First-principles data

Sr$_{8}$N$_{4}$S [No. 216], (100) surface, outermost layer 2 Sr, subsurface 2 N, from the bulk band edges by r2SCAN+rVV10 -> E$_{vac}$ − E$_{VBM}$ 2.7 eV
HgCu$_{2}$SiSe$_{2}$S$_{2}$ [No. 42], (111) surface, outermost layer half a layer of Hg, subsurface S and, on the other side, outermost layer half a layer of Hg, subsurface Se by DFT (r2SCAN) -> avg. surface energy γ$_{s}$ 0.40 J m-2, mean surface stress (f$_{xx}$ + f$_{yy}$)/2 (tension positive) -0.2 N/m
Cu2CdSnTe4 [I-42m], self-trapped electron by r2SCAN+rVV10 (remark: no self-trapped carrier was found) -> polaron binding energy 0.00 eV
bytízite (Cu$_{3}$SbSe$_{3}$), antimony-on-copper antisite defect (Sb$_{\mathrm{Cu}}$), Wyckoff site 4c, atomic coordinates 0.21, 0.25, 0.05 by r2SCAN with HSE06 band edges (remark: further charges may be stable) -> trap level E$_{t}$ − E$_{v}$ (+2/0) 0.55 eV, trap depth E$_{c}$ − E$_{t}$ (+2/0) 0.77 eV, trap level E$_{t}$ − E$_{v}$ (0/-1) 0.99 eV, trap depth E$_{c}$ − E$_{t}$ (0/-1) 0.33 eV, trap level E$_{t}$ − E$_{v}$ (-1/-2) 1.29 eV, trap depth E$_{c}$ − E$_{t}$ (-1/-2) 0.03 eV
rhombohedral barium titanate [No. 160], nickel replacing barium (Ni$_{\mathrm{Ba}}$), Δμ at the growth limit of lowest defect ΔH$_{f}$ by r2SCAN with HSE06 band edges -> formation energy (E$_{F}$ = E$_{g}$/2) 1.89 eV
ferroelectric lithium niobate, chromium replacing lithium (Cr$_{\mathrm{Li}}$) by r2SCAN with HSE06 band edges (remark: further charges may be stable) -> trap level E$_{t}$ − E$_{v}$ (+5/+4) 1.32 eV, trap depth E$_{c}$ − E$_{t}$ (+5/+4) 3.71 eV, trap level E$_{t}$ − E$_{v}$ (+4/+3) 1.45 eV, trap depth E$_{c}$ − E$_{t}$ (+4/+3) 3.58 eV, trap level E$_{t}$ − E$_{v}$ (+3/+2) 1.89 eV, trap depth E$_{c}$ − E$_{t}$ (+3/+2) 3.14 eV
TaNb4C5 [Immm] by DFT (r2SCAN) -> volume 11 Å³/atom
SrP$_{7}$ [No. 14], (001) surface, outermost layer P, subsurface P, P, P, P and P, from the bulk band edges by DFT (r2SCAN) -> E$_{vac}$ − E$_{VBM}$ 5.5 eV
Te$_{2}$SO$_{7}$ [No. 31], oxygen vacancy defect (v$_{\mathrm{O}}$), 2a site, fractional coordinates 0, 0.06, 0.91, growth limit where the defect forms most readily by r2SCAN+rVV10 with HSE06 band edges (remark: further charges may be stable; The perfect crystal gains by a distortion that a defect or a carrier set off in another calculation, so it is probably unstable at 0 K, and these numbers are for the undistorted form) -> energy of formation for net charge +2 with the electron chemical potential at the VBM -2.26 eV, energy of formation for net charge +1 with the electron chemical potential at the VBM -0.24 eV, energy of formation for net charge 0 with the electron chemical potential at the VBM 1.19 eV
Cs$_{2}$NiN$_{4}$O$_{12}$ [No. 2], (001) surface, outermost layer O, subsurface O and CsN by r2SCAN+U -> m$_{loc}$ of the uppermost Ni sites 1.68 μ_B
sodium thioarsenite [No. 198], hydrogen interstitial (H$_{\mathrm{i}}$), Δμ at the growth limit of lowest defect ΔH$_{f}$ by r2SCAN with HSE06 band edges -> energy of formation for net charge +1 with the electron chemical potential at the VBM -0.11 eV, energy of formation for net charge 0 with the electron chemical potential at the VBM 1.59 eV, energy of formation for net charge -1 with the electron chemical potential at the VBM 3.54 eV
BiLuO$_{3}$ [No. 62], (001) surface, outermost layer 2 O, subsurface O by DFT (r2SCAN) -> bulk CBM minus lowest unoccupied surface-state energy 0.73 eV, directionally averaged tensile surface stress 1.4 N/m
cubic antiperovskite K$_{3}$OI, chlorine replacing oxygen (Cl$_{\mathrm{O}}$) by hybrid DFT (HSE06) -> trap level E$_{t}$ − E$_{v}$ (+1/0) 2.30 eV, trap depth E$_{c}$ − E$_{t}$ (+1/0) 0.08 eV
c-boron arsenide, complex formed by an arsenic vacancy defect and beryllium replacing boron (v$_{\mathrm{As}}$–Be$_{\mathrm{B}}$) by hybrid DFT (HSE06) (remark: Be_B–v_As can rearrange into a lower defect; v_As(0) can rearrange into a lower defect) -> complex binding energy (Fermi level in the middle of the gap, positive if bound) 1.39 eV, complex binding energy (neutral defects, positive if bound) 2.30 eV
SrZn$_{2}$As$_{2}$O$_{8}$ [No. 14], lithium replacing strontium (Li$_{\mathrm{Sr}}$), Δμ at the growth limit of lowest defect ΔH$_{f}$ by r2SCAN with HSE06 band edges -> energy of formation for net charge +1 with the electron chemical potential at the VBM 2.12 eV, energy of formation for net charge 0 with the electron chemical potential at the VBM 2.49 eV, energy of formation for net charge -1 with the electron chemical potential at the VBM 4.04 eV
CuZn2AlS4 [I-42m], (110) surface, ending in Zn2S2 over CuAlS2 and, on the other side, ending in CuAlS2 over Zn2S2 by DFT (r2SCAN) -> avg. surface energy γ$_{s}$ 0.61 J m-2, mean surface stress (f$_{xx}$ + f$_{yy}$)/2 (tension positive) 0.2 N/m